Formula & Space group & Functional & Result & measured \\
\hline
La$_2$NiIr$_4$Ga$_3$ intermetallic & P$\bar{4}$m2, no. 115 & r2SCAN & principal component of the electric field gradient at the lanthanum site -1.53 ×10²¹ V/m²; (V$_{xx}$ − V$_{yy}$)/V$_{zz}$ at the La site 0.70; magnitude of C$_Q$(La) 7.60 MHz; highest pure quadrupole resonance frequency of lanthanum 1.55 MHz; principal component of the electric field gradient at the nickel site 4.08 ×10²¹ V/m²; (V$_{xx}$ − V$_{yy}$)/V$_{zz}$ at the Ni site 0.00 & - \\
Hf2Rh3Zn & P-3m1 & r2SCAN & ⟨q$_{Bader}$⟩(Hf) 1.71 e; ⟨q$_{Bader}$⟩(Rh) -1.22 e; ⟨q$_{Bader}$⟩(Zn) 0.23 e & - \\
Ca$_2$In$_5$Sn$_5$ intermetallic & P$\bar{1}$, no. 2 & r2SCAN & ⟨V$_{Bader}$⟩(Ca) 15.7 Å3; ⟨V$_{Bader}$⟩(In) 27.5 Å3; ⟨V$_{Bader}$⟩(Sn) 32.3 Å3 & - \\
ThPdIn intermetallic & P$\bar{6}$2m, no. 189 & r2SCAN & principal component of the electric field gradient at the thorium site -11.7 ×10²¹ V/m²; (V$_{xx}$ − V$_{yy}$)/V$_{zz}$ at the Th site 0.24; magnitude of C$_Q$(Th) 877 MHz; highest pure quadrupole resonance frequency of thorium 260 MHz; principal component of the electric field gradient at the indium site 6.39 ×10²¹ V/m²; (V$_{xx}$ − V$_{yy}$)/V$_{zz}$ at the In site 0.31 & - \\
In6GaSn2 & C2/m & r2SCAN & product of resistivity and electron mean free path along the least favourable axis 11.8 ×10⁻¹⁶ Ω m² & - \\
potassium bismuth indium sulfide K$_3$Bi$_2$InS$_6$ & C2/m, no. 12 & r²SCAN+rVV10 & b-axis hole mass m$_h$,b 0.84 m₀; effective mass of holes in the a direction 0.91 m₀ & - \\
C$_8$H$_5$F$_3$N$_2$O & P$\bar{1}$, no. 2 & r²SCAN+rVV10 & heat of formation -0.48 eV per atom & - \\
hexagonal lithium aluminum layered double hydroxide chloride & - & HSE06 & computed bandgap 6.68 eV & - \\
Li$_2$VO(SO$_4$)$_2$ & I4cm, no. 108 & HSE06 & highest V on-site moment magnitude within atom-centered spheres 0.72 Bohr magnetons; highest O on-site moment magnitude within atom-centered spheres 0.12 Bohr magnetons & - \\
iron titanium germanide Fe$_2$TiGe & P4/mmm, no. 123 & r2SCAN & ⟨q$_{Bader}$⟩(Fe) -0.16 e; ⟨q$_{Bader}$⟩(Ti) 1.29 e; ⟨q$_{Bader}$⟩(Ge) -0.98 e & - \\
Na3InCl6 & P-31c & r²SCAN+rVV10 & electron effective mass 0.82 m₀ & - \\
cesium lithium scandium iodide Cs$_2$LiScI$_6$ & P$\bar{3}$m1, no. 164 & r²SCAN+rVV10 & ⟨V$_{Bader}$⟩(Cs) 41.0 Å3; ⟨V$_{Bader}$⟩(Li) 4.0 Å3; ⟨V$_{Bader}$⟩(Sc) 11.2 Å3; ⟨V$_{Bader}$⟩(I) 49.9 Å3 & - \\
sodium lithium manganese telluride NaLiMnTe$_2$ & P3m1, no. 156 & HSE06 & computed bandgap 2.57 eV & - \\
Hf8Zr3 & R-3m & r2SCAN & heat of formation 0.09 eV per atom & - \\
NH4VO2(HPO4) & Pca21 & r²SCAN+rVV10 & computed min. direct gap 2.70 eV & - \\
LaAg$_2$Zn$_9$ intermetallic & R$\bar{3}$m, no. 166 & r2SCAN & lightness (L*) 86; a* -2; CIELAB yellow-blue coordinate b* 1; C*$_{ab}$ 2 & - \\
Ba(ClO3)2 & Fdd2 & HSE06 & computed bandgap 7.13 eV & - \\
thallium lanthanum sulfide TlLaS$_2$ & R$\bar{3}$m, no. 166 & r²SCAN+rVV10 & electron effective mass in the ab plane 1.5 m₀; electron effective mass along c 2.2 m₀ & - \\
gold silicide Au$_{13}$Si$_2$ & P$\bar{1}$, no. 2 & r2SCAN & heat of formation 0.05 eV per atom & - \\
lanthanum chromium oxide & Imma, no. 74 & r²SCAN+U & density ρ 6.75 g/cm^3 & LaCrO3 (Pnma): density 6.7 g/cm³ \\
Gd5Si4 & Pnma & r2SCAN & absorption cross section per unit volume of a small sphere in water from 400 to 700 nm 13 μm²/μm³; absorption cross section per unit volume of a small sphere in water from 700 to 1350 nm 4.8 μm²/μm³ & - \\
KAs2F7 & P21/c & r²SCAN+rVV10 shifted to the HSE06 gap & direct absorption edge (α = 1 μm⁻¹) 6.46 eV; computed energy difference ΔE (absorption onset minus band gap) 0.08 eV; direct absorption edge (α = 10 μm⁻¹) 6.67 eV; coefficient of direct absorption for 589 nm light 0.00 per μm; ideal PCE at 0.5 μm absorber thickness (direct transitions only) 0.0 % & - \\
Sr$_3$Mg$_7$Ag$_2$ intermetallic & R$\bar{3}$m, no. 166 & r2SCAN & ε$_1$ at 633 nm -12; imaginary part of the dielectric function at 633 nm 6.3 & - \\
GeSb$_2$Se$_4$ & R3m, no. 160 & GW (G0W0 from HSE06) & computed min. direct gap 0.49 eV; renormalisation factor Z at the valence-band maximum 0.77; Z factor at the conduction band edge 0.78 & - \\